Calculated properties

Calculations on a Cl atom (bonded to 3 Ir of the surface; one of 2 alike) of the adsorbed product of the step WCl4* → WCl3* + Cl* (earlier: WCl5 dissociates at its bond to Cl) on clean (111) surface of iridium (adsorbate coverage of 0.98 per nm²) with r2SCAN ΔSCF on r2SCAN+rVV10 geometries (remark: not checked against measurements; the product may have lower forms) yield a Cl 2p3/2 binding energy shift relative to Cl bonded to H in gas-phase HCl (work function of the adsorbate-free surface added) of -3.24 eV, a Cl 2p3/2 BE shift, initial-state part (adsorbate-free surface WF added, reference: Cl bonded to H in gas-phase HCl) of 1.55 eV and a Cl 2p3/2 BE shift due to final-state effects, referenced to Cl bound to H in HCl vapor (WF of the adsorbate-free surface added to the BE) of -4.79 eV.
With r2SCAN ΔSCF on r2SCAN+rVV10 geometries, we obtain for a Cl atom (bonded to Mo; accepting 2 H bonds from O; one of 5 alike) of intact adsorbed MoCl5 on amorphous SiO2 surface with OH at an areal density of 4.1 nm⁻² (adsorbate coverage of 0.69 per nm²) (remark: not checked against measurements; one small patch, and a learned potential made the glass; the surface is metastable, as it has a lower form) a Cl 2p3/2 core-level shift (CLS) from the line of Cl bound to H in gas-phase HCl of -2.49 eV, an initial-state term of ΔEB(Cl 2p3/2) relative to Cl attached to H in HCl gas of 0.23 eV and a final-state contribution to the Cl 2p3/2 core-level shift relative to Cl bonded to H in gas-phase HCl of -2.72 eV.
With r2SCAN ΔSCF on r2SCAN+rVV10 geometries, we obtain for a Cl atom (in Cl3Zr; bonded to Zr; accepting an H bond from O; one of 3 alike) of the adsorbed product of the step O-H* + ZrCl4 → O-ZrCl3* + HCl on hydroxylated hexagonal (wurtzite) ZnO(10-10) with terminal OH at 3.0, bridging OH at 3.0 and H2O at 3.0 per nm² (adsorbate coverage of 0.75 per nm²) (remark: not checked against measurements; the product may have lower forms) a Cl 2p3/2 core-level shift (CLS) from the line of Cl bound to Zr in gas-phase ZrCl4 of -2.98 eV, an initial-state term of ΔEB(Cl 2p3/2) relative to Cl attached to Zr in ZrCl4 gas of -1.84 eV and a final-state contribution to the Cl 2p3/2 core-level shift relative to Cl bonded to Zr in gas-phase ZrCl4 of -1.14 eV.
With HSE06 ΔSCF on r2SCAN+rVV10 geometries, we obtain for a Cl atom (bonded to Ti; Cl-Ti 2.17 Å) of intact adsorbed TiCl4 on HfO2(001) (monoclinic, fluorinated, bridging F: 7.6 nm⁻²) (adsorbate coverage of 0.95 per nm²) (remark: not checked against measurements; one of several forms of this termination; the surface is metastable, as it has a lower form) a Cl 2p3/2 core-level shift (CLS) from the line of Cl bound to Ti in gas-phase TiCl4 of -1.20 eV.
Calculations on a Cl atom (bonded to Ga of the surface) of the adsorbed product of the step TiCl4 → TiCl3* + Cl* on bare GaAs(110) (coverage 0.74 per nm²) with PBEsol ΔSCF on r2SCAN+rVV10 geometries (remark: not checked against measurements; the product may have lower forms) yield a Cl 2p3/2 core-level shift (CLS) from the line of Cl bound to Ti in gas-phase TiCl4 of -3.15 eV.
Calculations on a Cl atom (bonded to 3 Ta of the surface) of reacted TaCl5 (split into Cl3Ta (on Ta) and 2 × Cl (on Ta)) on clean (110) surface of tantalum (adsorbate coverage of 0.81 per nm²) with RPBE ΔSCF on r2SCAN+rVV10 geometries (remark: not checked against measurements; other products may be lower) yield a ΔEB(Cl 2p3/2) + Φ(adsorbate-free surface), relative to the average over 5 Cl bonded to Ta in gaseous TaCl5 of -1.49 eV.
With r2SCAN ΔSCF on r2SCAN+rVV10 geometries, we obtain for a Cl atom (in AlCl; bonded to Al) of the adsorbed product of the step O-H* + O-AlMeCl* → (O)2AlCl* + CH4 (earlier: AlMe2Cl monomer binds at O-H and loses Me as CH4) on amorphous Ta2O5 with 4.7 OH per nm² (coverage 0.79 per nm²) (remark: not checked against measurements; one small patch, and a learned potential made the glass; the surface is metastable, as it has a lower form; the product may have lower forms) a ΔBE Cl 2p3/2 vs. gaseous AlMe2Cl reference (Cl bonded to Al) of -1.14 eV, an initial-state part of the Cl 2p3/2 shift (relative to Cl bonded to Al in gaseous AlMe2Cl) of -0.15 eV and a final-state (screening) part of the Cl 2p3/2 shift (relative to Cl bonded to Al in gaseous AlMe2Cl) of -0.99 eV.
Calculations on a Cl atom (in Cl4Mo; bonded to Mo, and to Pd of the surface; one of 4 alike) of the adsorbed product of the step MoCl5 → MoCl4* + Cl* on clean (111) surface of palladium (adsorbate coverage of 0.95 per nm²) with RPBE ΔSCF on r2SCAN+rVV10 geometries (remark: not checked against measurements; may be in another magnetic state; the product may have lower forms) yield a Cl 2p3/2 binding energy shift relative to Cl bonded to H in gas-phase HCl (work function of the adsorbate-free surface added) of -4.36 eV.
Calculations on a Cl atom (in Cl3Hf; bonded to Hf, and to In of the surface) of reacted HfCl4 (split into Cl3Hf (on In and O) and Cl (on In)) on hydroxyl-terminated bixbyite In2O3(111) with 3.4 bridging OH groups per square nanometer (adsorbate coverage of 0.56 per nm²) with r2SCAN ΔSCF on r2SCAN+rVV10 geometries (remark: not checked against measurements; other products may be lower) yield a Cl 2p3/2 core-level shift (CLS) from the line of Cl bound to Hf in gas-phase HfCl4 of -3.42 eV, an initial-state term of ΔEB(Cl 2p3/2) relative to Cl attached to Hf in HfCl4 gas of -2.09 eV and a final-state contribution to the Cl 2p3/2 core-level shift relative to Cl bonded to Hf in gas-phase HfCl4 of -1.33 eV.
Calculations on a Cl atom (bonded to 3 F, and to O of the surface) of intact adsorbed ClF3 on pristine monoclinic ZrO2(-111) (adsorbate coverage of 0.75 per nm²) with HSE06 ΔSCF on r2SCAN+rVV10 geometries (remark: not checked against measurements; at best metastable, as a reacted form is lower; less sure, as electrons probably drifted into a level that the hole pulls down) yield a ΔBE(Cl 2p3/2) vs. gas-phase ClF3 (reference Cl bonded to 3 F) of -4.03 eV.
With PBEsol ΔSCF on r2SCAN+rVV10 geometries, we obtain for a Cl atom (bonded to N of the surface) of reacted ClF3 (split into Cl (on N) and 3 × F (on Si)) on bare β-Si3N4(0001) (coverage 0.67 per nm²) (remark: not checked against measurements; the surface is metastable, as it has a lower form; other products may be lower; less sure, as electrons probably drifted into a level that the hole pulls down) a ΔBE(Cl 2p3/2) vs. gas-phase ClF3 (reference Cl bonded to 3 F) of -6.36 eV.
With r2SCAN ΔSCF on r2SCAN+rVV10 geometries, we obtain for a Cl atom (bonded to 3 Y of the surface) of reacted HfCl4 (split into Cl3Hf (on O and Y) and Cl (on Y)) on clean bixbyite Y2O3(111) surface (adsorbate coverage of 0.52 per nm²) (remark: not checked against measurements; other products may be lower) a Cl 2p3/2 core-level shift (CLS) from the line of Cl bound to Hf in gas-phase HfCl4 of -3.02 eV, an initial-state term of ΔEB(Cl 2p3/2) relative to Cl attached to Hf in HfCl4 gas of -1.95 eV and a final-state contribution to the Cl 2p3/2 core-level shift relative to Cl bonded to Hf in gas-phase HfCl4 of -1.07 eV.